Simulation summary

Q: What does PBEsol ΔSCF on r²SCAN geometries give for Al_B–O_N in h-BN (at the measured lattice, charge +1, atom: O with 2 B at 1.45 Å and 1 Al at 1.79 Å, part of the defect) (remark: such values missed their lab check)?
A: The O 1s binding energy minus that of oxygen substituting for nitrogen in charge state +1 is -1.03 eV.

Task: estimate the PBEsol ΔSCF on HSE06 geometries result for an O atom (bonded to 1 Ga at 1.80 Å, 1 Hf at 1.98 Å and 1 In at 2.23 Å; 2.2 Å from the defect's centre; 0.8 Å into the amorphous InGaZnO4 from the interface) at an O vacancy (charge +2; 0.9 Å into the amorphous InGaZnO4 from the interface) in a stack of amorphous HfO2 on amorphous InGaZnO4 (remark: atoms' shifts narrowly missed their lab check; one small model of the interface; includes a wider rearrangement of the stack).
Answer: O 1s CLS vs. the same atom with the defect absent 0.29 eV, contribution of initial-state effects to the oxygen 1s XPS shift compared with the same atom without the defect 0.27 eV and O 1s chemical shift due to final-state effects, relative to the same atom in the defect-free system 0.02 eV

Q: What does PBEsol ΔSCF on HSE06 geometries give for an O atom (bonded to 3 Hf at 1.97 to 2.66 Å; 2.8 Å from the defect's centre; 2.5 Å into the amorphous HfO2 from the SiO2/HfO2 interface nearest the channel's upper face) at an O vacancy (charge 0; 2.9 Å into the amorphous HfO2 from the SiO2/HfO2 interface nearest the channel's upper face) in a stack of HfO₂/SiO₂/Si(110) (remark: atoms' shifts narrowly missed their lab check; one small model of the interface; not converged with the cell's size)?
A: The O 1s CLS vs. the same atom with the defect absent is -0.01 eV and the contribution of initial-state effects to the oxygen 1s XPS shift compared with the same atom without the defect is 0.13 eV.

Task: estimate the PBEsol ΔSCF on r²SCAN geometries result for an O atom (bonded to 1 Ti at 1.91 Å and 2 Zr at 2.01 to 2.13 Å; 2.5 Å from the defect's centre; 1.9 Å into the orthorhombic Hf0.5Zr0.5O2 from the electrode's outer plane that the polarization points away from) at interstitial O (1.5 Å into the orthorhombic Hf0.5Zr0.5O2 from the electrode's outer plane that the polarization points away from) in a stack of orthorhombic Hf0.5Zr0.5O2 between TiN(111) electrodes with 5.6 more O per nm² (remark: atoms' shifts narrowly missed their lab check; one small model of the interface; the oxide has a head-to-head domain wall; includes a wider rearrangement of the stack; atoms move off their sites).
Answer: O 1s CLS vs. the same atom with the defect absent -0.84 eV, contribution of initial-state effects to the oxygen 1s XPS shift compared with the same atom without the defect -1.06 eV and O 1s chemical shift due to final-state effects, relative to the same atom in the defect-free system 0.22 eV

Q: What does HSE06 ΔSCF give for an O atom (bonded to 2 Si at 1.63 to 1.64 Å with an angle of 150°; 0.0 Å from the defect's centre; 4.2 Å into the amorphous SiO2 from the interface) at an O dangling bond (backed by one Si) (charge 0; spin moment 1 μB; 4.2 Å into the amorphous SiO2 from the interface) in a stack of SiO₂ layer on the (111) surface of silicon (remark: atoms' shifts narrowly missed their lab check; one small model of the interface; the mean of any spin-split line; atoms move off their sites; the defect has rebonded away from its first site)?
A: The E_B − ⟨E_B⟩ for O 1s (average taken inside the amorphous SiO₂ without the defect) is -0.11 eV.

Task: estimate the LAK ΔSCF on r²SCAN geometries result for an O atom (neighbours Ga at 1.91 Å (which has 4 O), In at 2.08 Å (4 O), In at 2.22 Å (5 O), In at 2.38 Å (6 O); 2.84 Å from the defect) at an O vacancy holding one H (charge +1; as H on metal; the missing O was bonded to 4 In; nearest metals In at 2.1 Å, In at 2.2 Å, In at 2.6 Å, In at 2.6 Å and In at 3.7 Å) in amorphous multicomponent oxide with In, Ga and Zn cations in a mole ratio of 3:1:1 (remark: not checked against measurements; a learned potential made the glass; without the cell's charged background, about 0.2 eV higher per unit of positive charge).
Answer: O 1s chemical shift in binding energy, referenced to the average of all O sites in the defect-free film 0.86 eV

Task: estimate the r²SCAN ΔSCF on r²SCAN+rVV10 geometries result for an O atom (in C3H9O4Si; bonded to 2 O) of the adsorbed product of the step O-SiMe2(OMe)* + O3 → O-SiMe(OMe)(OOOMe)* (earlier: SiMe2(OMe)2 binds at O-H and loses OMe as MeOH) on α-cristobalite SiO2(101) with 4.9 single silanols per nm² (coverage 0.61 per nm²) (remark: not checked against measurements; the product may have lower forms; less sure, as electrons probably drifted into a level that the hole pulls down).
Answer: O 1s chemical shift relative to O with 2 O neighbors in gas-phase O₃ -6.41 eV and O 1s CLS, final-state (screening) term, relative to O bonded to 2 O in gaseous O₃ -2.20 eV

Q: What does PBEsol ΔSCF on r²SCAN geometries give for an O atom (bonded to 4 Hf at 2.03 to 2.46 Å; 3.2 Å from the defect's centre; 4.5 Å into the amorphous HfO2 from the electrode's outer plane) at Cl on O's site (1.9 Å into the amorphous HfO2 from the electrode's outer plane) in a stack of amorphous HfO₂ film with Ti₃AlC(001) top and bottom electrodes (remark: atoms' shifts narrowly missed their lab check; one small model of the interface; the stack's own moments are left out; the shift's zero is unsure by a few tenths of an eV)?
A: The shift in the oxygen 1s core-electron binding energy from its mean between 3 and 5.5 Å from the metal in defect-free amorphous HfO₂ is -0.17 eV, the O 1s initial-state BE shift relative to the average for atoms between 3 and 5.5 Å from the metal in pristine amorphous HfO₂ is -0.17 eV and the final-state relaxation contribution to the O 1s BE shift relative to the average for atoms 3 to 5.5 Å from the metal in pristine amorphous HfO₂ is 0.00 eV.

Task: estimate the r²SCAN ΔSCF on r²SCAN+rVV10 geometries result for an O atom (in CO; bonded to C; one of 2 alike) of the adsorbed product of the step Co(C5H5)(CO)* → Co(C5H5)* + CO* (earlier: CoCp(CO)2 dissociates at its bond to CO) on clean Cu(111) surface (coverage = 1.14/nm2) (remark: not checked against measurements; may be in another magnetic state; the product may have lower forms).
Answer: E_B(O 1s) plus adsorbate-free surface work function, minus E_B of O bonded to C in gaseous CoCp(CO)2 -2.81 eV, initial-state part of the O 1s shift (relative to O bonded to C in gaseous CoCp(CO)2, after adding the adsorbate-free surface's work function) 0.61 eV and final-state (screening) part of the O 1s shift (relative to O bonded to C in gaseous CoCp(CO)2, after adding the adsorbate-free surface's work function) -3.42 eV

Task: estimate the r²SCAN ΔSCF on HSE06 geometries result for an O atom (bonded to 3 Si at 1.81 to 1.84 Å; 0.4 Å from the defect's centre; 2.6 Å into the 4H-SiC from the interface) at a C vacancy (charge 0; 2.2 Å into the 4H-SiC from the interface) in a stack of SiO₂/4H-SiC(11-20) (remark: atoms' shifts narrowly missed their lab check; one small model of the interface; atoms move off their sites; includes this model's interface dipole).
Answer: E_B − ⟨E_B⟩ for O 1s (average taken inside the amorphous SiO₂ without the defect) 0.77 eV

Task: estimate the PBEsol ΔSCF on r²SCAN geometries result for Sc_Zr–V_O in monoclinic ZrO₂ in P2₁/c (charge -1, on the O site with 4 Zr at 2.15 to 2.27 Å, atom: O with 2 Zr at 2.03 to 2.12 Å and 1 Sc at 2.05 Å, 2.0 Å from the defect) (remark: such values missed their lab check).
Answer: O 1s core-level shift relative to the same site in the perfect crystal -0.44 eV and ΔE_B(O 1s) relative to the perfect-crystal O site average -0.66 eV

Q: What does PBEsol ΔSCF on r²SCAN+rVV10 geometries give for a surface O atom (bonded to 4 La; 1.0 Å below the adsorbate-free surface's top heavy atom) beside reacted SiH2Cl2 (split into ClH2Si (on La and O) and Cl (on La)) on clean (0001) surface of hexagonal La₂O₃ (coverage = 0.83/nm2) (remark: its lab check passed, but had no case like this; the substrate's O line converged slowly; other products may be lower; a little less sure, as it converged slowly)?
A: The O 1s chemical shift referenced to the substrate's own O 1s line is -0.17 eV.